DFT results

The reaction [C5H7O2]* + Ru(EtCp)2 → EtCp* + [C5H7O2]Ru(EtCp)* (Ru(EtCp)2 = bis(ethylcyclopentadienyl)ruthenium) at a full inhibitor layer of acetylacetone (enol) (bound by Hacac + OH* → C5H7O2* + H2O; 3.1 per nm²) on amorphous Ta2O5 with 4.7 OH per nm² (1.27 nm² cell, gas at 10 Pa) was studied in transition-state theory on ωB97M-V//r2SCAN+rVV10 (remark: not checked against measurements; a higher saddle may lie on the way; crowded by its periodic images; from a constrained structure, not a true saddle; one patch of a glass that a learned potential made; the constraint may raise the top; the product can fall back, so it assumes a further step that takes 1 s; the slab has a lower form; with estimated vibrations), where its log10 of the net rate per site in s⁻¹, ignoring competing reactions (150 °C) equals -46.0, its log10 of the net rate per site in s⁻¹, ignoring competing reactions (250 °C) equals -39.5 and its log10 of the net rate per site in s⁻¹, ignoring competing reactions (350 °C) equals -35.6.
Within r2SCAN ΔSCF on r2SCAN+rVV10 geometries, a surface O atom (bonded to H and 2 Al, and to Sn of the adsorbate; donating 2 H bonds to O; 0.1 Å above the adsorbate-free surface's top heavy atom) beside intact adsorbed Sn(OMe)4 on hydroxylated α-Al2O3(0001) slab carrying 15.3 bridging OH groups per square nanometer of surface (θ = 0.73 nm⁻²) (remark: its lab check passed, but had no case like this) is found to have a core-level O 1s binding energy (from the vacuum level of the adsorbate-free surface, calibrated to one measured line) of 536.61 eV, a core-level O 1s binding-energy shift (relative to the substrate's own line) of 2.37 eV, an initial-state part of the O 1s shift (relative to the substrate's own line) of 2.26 eV and a final-state (screening) part of the O 1s shift (relative to the substrate's own line) of 0.11 eV.
PbNb3S6 (P63/mcm, no. 193) (structure optimized with r2SCAN) was studied in r2SCAN + spin-orbit coupling + Boltzmann transport with a constant relaxation time (remark: the same calculation in r2SCAN missed its lab check on Hall coefficients for a constant mean free path; so anisotropic that a polycrystal's value can lie far from the mean; numerically unsure, as it hardly conducts in one direction), where its ordinary weak-field Hall coefficient at 295 K (negative if electron-like) (field along a) equals 6.49 ×10⁻¹⁰ m³/C, its ordinary weak-field Hall coefficient at 295 K (negative if electron-like) (field along c) equals 14.8 ×10⁻¹⁰ m³/C and its ordinary weak-field Hall coefficient at 295 K (negative if electron-like) (averaged over directions) equals 9.25 ×10⁻¹⁰ m³/C.
Within transition-state theory on r2SCAN+rVV10, the reaction B-O + NH3 → B-NH2 + H-O of one molecule with one B-O bond in borosilicate glass with a 4:15 molar ratio of boron to silicon (model composition Si30B8O72) (attack on B with 3 O ligands, at one bond of length 1.37 Å selected for a low TS, leaving O attached to 1 B and 1 Si at 124° relative to the bond) (remark: not checked against measurements; the glass is a bond-switching model; no tunnelling or back reaction) is found to have a log10 of the prefactor in s⁻¹ (including the zero-point term, 25 °C) of 14.8, a log10 of the rate constant in s⁻¹ (once the molecule is beside the bond, 400 °C) of 3.7, a log10 of the rate per bond in s⁻¹ (in equilibrium with the gas at 1 bar, 400 °C) of 2.4, a log10 of the prefactor in s⁻¹ (including the zero-point term, 400 °C) of 13.7, a log10 of the rate constant in s⁻¹ (once the molecule is beside the bond, 900 °C) of 7.7 and a log10 of the rate per bond in s⁻¹ (in equilibrium with the gas at 1 bar, 900 °C) of 3.5.
Si-site Cr in 4H-SiC (4H polytype, q = +1, S = 1/2, hexagonal Si site, near-C1 symmetry) was studied in HSE06, where its net spin on all the C atoms equals -0.30 electrons, its net spin on all the Cr atoms equals 1.25 electrons and its net spin on all the Si atoms equals 0.05 electrons.
Within r²SCAN, F on O's site in rutile GeO2 (P42/mnm) (charge +1) is found to have an on-site force constant of F (softest direction) of 5.4 eV/Å², an on-site force constant of F (intermediate direction) of 8.4 eV/Å² and an on-site force constant of F (stiffest direction) of 13.7 eV/Å².
monoclinic (P21/c) HfO2 where La and Sc occupy 3.12% and 3.12% of the cation sites and compensating vacancies occupy 1.56% of the O sites (fully relaxed, single Hf30LaScO63 SQS) was studied in r²SCAN (remark: not checked against measurements), where its mean optical permittivity equals 4.53.
A C atom (bonded to 2 H and 2 C) of intact adsorbed (2,4-dimethylpentadienyl)(ethylcyclopentadienyl)ruthenium on dehydrated a-SiO2 (strained, exposed Si sites, 1.4 free OH nm⁻²) (θ = 0.69 nm⁻²) was studied in r2SCAN+rVV10 (remark: one small patch, and a learned potential made the glass; the surface is metastable, as it has a lower form), where its shortest bond length C-H equals 1.09 Å, its longest bond length C-H equals 1.10 Å, its shortest bond length C-C equals 1.50 Å, its longest bond length C-C equals 1.52 Å and its height above the adsorbate-free surface's top heavy atom equals 4.1 Å.
a parallel bilayer of MoSe2 on WSe2 in AbA CaC stacking (sites lettered from the bottom, anions in capitals, strained to a common lattice) was studied in rev-vdW-DF2 with spin-orbit coupling (remark: not checked against measurements), where its valence band maximum relative to the vacuum above (at K) equals -5.071 eV, its share of the valence band maximum on layer 1 from the bottom equals 99 %, its share of the valence band maximum on layer 2 from the bottom equals 1 %, its conduction band minimum relative to the vacuum above (at 0.56 of the way from Γ to K) equals -4.095 eV, its share of the conduction band minimum on layer 1 from the bottom equals 28 % and its share of the conduction band minimum on layer 2 from the bottom equals 72 %.
A Ga atom (bonded to 4 O at 1.84 to 1.90 Å) in Ga2O3 in the amorphous state (defect-free, melt-quenched sample 1) was studied in r2SCAN with semicore states (remark: such values missed their lab check; a learned potential made the glass), where its quadrupole coupling C_Q of ⁷¹Ga equals 17.6 MHz.
a short-circuited capacitor of tetragonal P4mm KNbO3(001) with TiC(001) electrodes (17 cation planes thick, ending in KO, rock-salt TiC strained to fit the film, abrupt single-domain model, planes counted from the interface that the polarization points away from) was studied in r2SCAN+rVV10 (remark: not checked against measurements; the electrode is strained by up to 8.1%), where its out-of-plane polar cation-anion offset in cation plane 13 equals 0.03 Å, its out-of-plane polar cation-anion offset in cation plane 14 equals 0.05 Å, its out-of-plane polar cation-anion offset in cation plane 15 equals 0.01 Å, its out-of-plane polar cation-anion offset in cation plane 16 equals 0.04 Å and its out-of-plane polar cation-anion offset in cation plane 17 equals -0.14 Å.
An O atom (bonded to 2 Ga and 1 Zn; 3.35 Å from the defect) at interstitial H (charge -1; as a hydroxyl; nearest metals Ga at 2.4 Å, In at 2.5 Å, Zn at 2.6 Å, In at 2.6 Å and Ga at 3.5 Å) in InGaZnO4 quenched into the amorphous state at 3 K ps⁻¹ was studied in HSE06 on r2SCAN geometries (remark: such values missed their lab check; a learned potential made the glass; metals trap two of the electrons, and in HSE06 such forms are almost never as stable as charge +1; includes a lasting rearrangement of the glass), where its quadrupole coupling C_Q of ¹⁷O equals 4.15 MHz.
Within a collision-limit estimate on ωB97M(2)//PBE0-D3(BJ), the gas-phase reaction [GaH2Et]2 → 2 GaH2Et (remark: not checked against measurements) is found to have a log10 of an upper bound on the high-pressure rate constant in s⁻¹ (200 °C) of 8.1, a log10 of an upper bound on the high-pressure rate constant in s⁻¹ (300 °C) of 10.2 and a log10 of an upper bound on the high-pressure rate constant in s⁻¹ (400 °C) of 11.6.
(100) cleavage of NaCl (Fm-3m, no. 225) (cleaved between atomic layers 2.80 Å apart, each surface terminated by both Na and Cl) was studied in r²SCAN, where its rigid separation energy (at a rigid opening of 1.4 Å) equals 0.336 J/m², its rigid separation energy (at a rigid opening of 1.9 Å) equals 0.384 J/m², its rigid separation energy (at a rigid opening of 2.6 Å) equals 0.413 J/m², its rigid separation energy (at a rigid opening of 3.6 Å) equals 0.422 J/m² and its rigid separation energy (rigidly separated, far apart) equals 0.428 J/m².
Within r²SCAN, wurtzite GaN with Zn on 8.33% of the cation sites and Si on 8.33% of the cation sites ((0001) film at +2% biaxial strain, one quasi-random Ga40Zn4Si4N48 cell) (remark: the same calculation in r2SCAN+rVV10 missed its lab check) is found to have an optical permittivity perpendicular to c of 5.51 and an optical permittivity along c of 5.56.
La-site Ni in A-type La2O3 (most stable configuration of each charge state) was studied in r²SCAN (remark: not checked against measurements), where its relaxation volume (charge -1, Fermi level at the valence band top) equals -3.3 Å³ and its relaxation volume (charge -1, Fermi level at the conduction band bottom) equals -3.6 Å³.
Within B2GP-PLYP-D3(BJ)//ωB97X-D3(BJ), the polar dissociation of an isolated ZrCl2(OH)2 molecule to ZrCl(OH)2⁺ and Cl⁻ by electron impact (remark: not checked against measurements) is found to have a thermochemical threshold energy at 0 K of 8.45 eV.
the elementary step BH2OC(CF3)(CHC(CF3)(O))* → BH2* + hfac* over Rh(111) (hfac: hexafluoroacetylacetonate) was studied in r2SCAN+rVV10//rev-vdW-DF2 (remark: the same calculation in rev-vdW-DF2 missed its lab check; a bond is so stretched that an adsorbate may be little more than its pieces; the barrier may be far too high, as the path may not begin at the reactant's lowest pose; the slab's lower magnetic state isn't used), where its activation barrier from the adsorbed reactant equals 0.71 eV.
Within r2SCAN + T-matrix and Boltzmann transport, Ga at a substitutional site in cubic diamond (C) (charge state -1, free-carrier scattering neglected, defect concentration 1 × 10²⁰ cm⁻³) (remark: this method missed its lab check on dopants that give free carriers) is found to have a mean phonon-defect scattering rate (4 THz) of 1.7 ns⁻¹, a mean phonon-defect scattering rate (6 THz) of 20 ns⁻¹, a mean phonon-defect scattering rate (8 THz) of 520 ns⁻¹, a mean phonon-defect scattering rate (12 THz) of 96 ns⁻¹, a mean phonon-defect scattering rate (16 THz) of 99 ns⁻¹ and a mean phonon-defect scattering rate (24 THz) of 99 ns⁻¹.
the Sn-doped (10-12)[1-210] symmetric tilt grain boundary in hcp Ru (taking the place of ruthenium atoms, 5.84 solute atoms per square nanometre) was studied in LAK + Landauer transport (remark: the same calculation in r2SCAN missed its lab check on pure metals' clean boundaries; may not be converged), where its specific resistance added to the clean boundary's equals 0.291 fΩ m², its specific resistance equals 0.841 fΩ m², its mean electron reflection probability equals 59.5 % and its Landauer conductance per area equals 0.7072 ×10¹⁵ S/m².
A Ga atom (bonded to 4 O; 3.65 Å from the defect) at an O vacancy (charge 0; the missing O was bonded to 3 In and 1 Ga; nearest metals In at 1.8 Å, Ga at 1.9 Å, In at 2.6 Å, In at 3.4 Å and In at 3.6 Å) in amorphous In-Ga-Zn oxide (In:Ga:Zn = 2:1:1) was studied in r²SCAN (remark: not checked against measurements; a learned potential made the glass; with the core hole its sign may differ), where its initial-state Ga 1s binding-energy shift (relative to its element's mean in the defect-free film) equals 0.45 eV and its initial-state Ga 1s binding-energy shift (relative to the same atom without the defect) equals 0.21 eV.
Within HSE06 on r2SCAN+rVV10 geometries, O-deficient, Ba-doped monoclinic Hf0.5Zr0.5O2 (P21/c), 9.38% of cation sites holding Ba and 4.69% of O sites empty for charge neutrality (fully relaxed, single Zr15Hf14Ba3O61 SQS) (remark: not checked against measurements; a more distorted form of the stress-free polar phase is lower) is found to have a highest filled level relative to the polar Pca21 phase's (aligned at the anions) of -0.11 eV and a lowest empty level relative to the polar Pca21 phase's (aligned at the anions) of -0.03 eV.
Within B3LYP-D4/C-PCM, the rupture of the Ge–O linkage of Ge(OH)3-OH by HF acting together with H3O⁺ in water (3 extra explicit H2O, [preassociated etchant] = 1 M, associative mechanism) (remark: this method missed its lab check) is found to have a Gibbs energy rise at 25 °C (between the two points that set ωB97M-V's barrier) of 32.9 kJ/mol.
Within r2SCAN+rVV10, polar Pca2₁ ZrO2 containing Sc on 6.25% of cation sites together with compensating O-site vacancies on 1.56% of O sites (biaxially strained (+3%) (111) film, one Zr30Sc2O63 special quasi-random supercell, monodomain state, direction 1 the long axis and direction 3 the polar axis, with P measured from fluorite) (remark: the polar phase is strongly distorted) is found to have a clamped-ion piezoelectric constant e33 of 0.54 C/m², an internal-strain part of the piezoelectric constant e33 of -2.57 C/m² and a clamped-ion elastic constant C33 of 411 GPa.